{"formula": "wet-chemical Si-H bond oxidation by aqueous H₂O₂ in a Si(SiH₃)F₂-H cluster representing silicon", "case": "with 3 extra water molecules treated explicitly, 1 mol L⁻¹ etchant, oxidation via a multistep mechanism", "xc": "ωB97M-V/SMD//B3LYP-D4", "remark": "this method missed its lab check", "electronic energy ΔE of the prereaction complex referenced to the free reactants [kJ mol⁻¹]": -29.7, "electronic energy change from the isolated reactants to the first TS (silicon–oxygen bond formation and hydrogen transfer) [kJ mol⁻¹]": -14.1, "ΔE_el(separated reactants → intermediate adduct) [kJ mol⁻¹]": -22.2, "product complex (PC) electronic energy relative to infinitely separated reactants [kJ mol⁻¹]": -493.9}
{"formula": "Zn-O cleavage step in wet etching of In, Ga, Zn or Sn oxide (e.g. IGZO or ITO) with aqueous HF (cluster model Zn(OH)(H₂O)₂-OGa(OH)₂(H₂O))", "case": "3 additional explicit waters, etchant concentration 1 mol/L, via initial coordination of the entering group to the metal", "xc": "ωB97M-V/SMD//B3LYP-D4", "remark": "this method missed its lab check; includes the metal's uptake of water; the metal may hold too few waters; forms with a further bridge, which can be much lower, were left out", "electronic energy ΔE of the prereaction complex referenced to the free reactants [kJ mol⁻¹]": -95.2, "electronic energy ΔE of the first TS (formation of the zinc-fluorine bond) with the isolated reactants as zero [kJ mol⁻¹]": -85.2, "electronic energy of the pre-cleavage intermediate bearing a new non-water ligand on the metal, referenced to the free reactants [kJ mol⁻¹]": -101.5, "relative electronic energy of TS2 (Zn-O scission, separated reactants as zero) [kJ mol⁻¹]": -80.4, "product complex (PC) electronic energy relative to infinitely separated reactants [kJ mol⁻¹]": -96.2}
{"formula": "Si-N bond breaking by HF₂⁻(aq) in SiCN modeled as a Si(NH₂)₃-NHSi(CH₃)₃ cluster", "case": "explicit solvation by 3 further H2O, 1 mol dm⁻³ etchant, by an associative mechanism", "xc": "ωB97M-V/SMD//B3LYP-D4", "remark": "this method missed its lab check", "electronic energy ΔE of the prereaction complex referenced to the free reactants [kJ mol⁻¹]": -58.1, "electronic energy ΔE of the first TS (formation of the silicon-fluorine bond) with the isolated reactants as zero [kJ mol⁻¹]": -47.2, "electronic energy of intermediate 1 (adduct) referenced to the infinitely separated reactants [kJ mol⁻¹]": -105.4, "relative electronic energy of TS2 (H transfer, separated reactants as zero) [kJ mol⁻¹]": -52.2, "electronic energy of the second reaction intermediate (adduct) measured from the reactants at infinite separation [kJ mol⁻¹]": -57.7, "electronic energy of the hydrogen-transfer transition state (TS3) referenced to the infinitely separated reactants [kJ mol⁻¹]": -43.6}
{"formula": "splitting of Si(OH)₂F-OSi(OH)₃ (SiO₂ model cluster) at the Si–O bond by H₂O₂ (its O–O bond remaining unbroken) under aqueous conditions", "case": "explicit solvation by 3 further H2O, 1 mol dm⁻³ etchant, by an associative mechanism", "xc": "ωB97M-V/SMD//B3LYP-D4", "remark": "this method missed its lab check", "electronic energy ΔE of the prereaction complex referenced to the free reactants [kJ mol⁻¹]": -65.8, "electronic energy change from the isolated reactants to the first TS (silicon–oxygen bond formation and hydrogen transfer) [kJ mol⁻¹]": -24.8, "electronic energy of intermediate 1 (adduct) referenced to the infinitely separated reactants [kJ mol⁻¹]": -32.7, "relative electronic energy of TS2 (H transfer, separated reactants as zero) [kJ mol⁻¹]": -1.5, "electronic energy of the second reaction intermediate (adduct) measured from the reactants at infinite separation [kJ mol⁻¹]": -5.1, "E_elec(TS3, Si–O cleavage) − ΣE_elec(isolated reactants) [kJ mol⁻¹]": 6.2}
{"formula": "the aqueous cleavage of the Si-N bond of SiF-NH at a corner of the cage Si4(NH)6, whose other corners bear H (a cluster model of silicon nitride) by HF", "case": "3 further explicit waters, etchant at 1 mol/L, associative path", "xc": "ωB97M-V/SMD//B3LYP-D4", "remark": "this method missed its lab check", "electronic energy ΔE of the prereaction complex referenced to the free reactants [kJ mol⁻¹]": -40.0, "electronic energy ΔE of the first TS (formation of the silicon-fluorine bond) with the isolated reactants as zero [kJ mol⁻¹]": -24.8, "electronic energy of intermediate 1 (adduct) referenced to the infinitely separated reactants [kJ mol⁻¹]": -108.5, "electronic energy of the second reaction intermediate (adduct) measured from the reactants at infinite separation [kJ mol⁻¹]": -107.0, "relative electronic energy of TS2 (Si-N scission, separated reactants as zero) [kJ mol⁻¹]": -101.4, "product complex (PC) electronic energy relative to infinitely separated reactants [kJ mol⁻¹]": -183.8}
{"formula": "aqueous cleavage of the Si-N bond of Si(OSi(OH)3)(OH)2-NHSiH3 (a cluster model of nitride with silica on it) by water", "case": "3 additional explicit water molecules, pure water, associative mechanism", "xc": "ωB97M-V/SMD//B3LYP-D4", "remark": "this method missed its lab check", "electronic energy ΔE of the prereaction complex referenced to the free reactants [kJ mol⁻¹]": -62.0, "electronic energy ΔE of the first TS (formation of the silicon-oxygen bond) with the isolated reactants as zero [kJ mol⁻¹]": 5.0, "electronic energy of intermediate 1 (adduct) referenced to the infinitely separated reactants [kJ mol⁻¹]": -9.1, "electronic energy of TS2 (2 H transfers) relative to the separated reactants [kJ mol⁻¹]": 0.3, "electronic energy of the second reaction intermediate (adduct) measured from the reactants at infinite separation [kJ mol⁻¹]": -58.9, "E_elec(TS3, Si–N cleavage) − ΣE_elec(isolated reactants) [kJ mol⁻¹]": -47.4}
{"formula": "the aqueous cleavage of the Sc-O bond of Sc(OH)2(H2O)-OSc(OH)2(H2O) (a cluster model of Sc2O3) by HCl", "case": "3 further explicit waters, etchant at 1 mol/L, its parts already together, a path on which the metal first binds the new group", "xc": "ωB97M-V/SMD//B3LYP-D4", "remark": "this method missed its lab check; includes the metal's uptake of water; the metal may hold too few waters; forms with a further bridge, which can be much lower, were left out", "electronic energy ΔE of the prereaction complex referenced to the free reactants [kJ mol⁻¹]": -191.5, "electronic energy ΔE of the first TS (formation of the scandium-chlorine bond) with the isolated reactants as zero [kJ mol⁻¹]": -163.6, "electronic energy of the pre-cleavage intermediate bearing a new non-water ligand on the metal, referenced to the free reactants [kJ mol⁻¹]": -199.6, "relative electronic energy of TS2 (Sc-O scission, separated reactants as zero) [kJ mol⁻¹]": -131.7, "product complex (PC) electronic energy relative to infinitely separated reactants [kJ mol⁻¹]": -160.1}
{"formula": "Si-Si bond oxidation by H₂O₂ in water (silicon cluster model SiH(SiH₃)F-SiH₃)", "case": "with 3 extra water molecules treated explicitly, 1 mol L⁻¹ etchant, oxidation via a multistep mechanism", "xc": "ωB97M-V/SMD//B3LYP-D4", "remark": "this method missed its lab check", "electronic energy ΔE of the prereaction complex referenced to the free reactants [kJ mol⁻¹]": -33.5, "electronic energy change from the isolated reactants to the first TS (silicon–oxygen bond formation and hydrogen transfer) [kJ mol⁻¹]": -7.0, "ΔE_el(separated reactants → intermediate adduct) [kJ mol⁻¹]": -7.1, "electronic energy of the second transition state relative to the separated reactants (Si-O forms, Si-Si breaks, O-O breaks and H transfer) [kJ/mol]": 18.5, "product complex (PC) electronic energy relative to infinitely separated reactants [kJ mol⁻¹]": -564.8}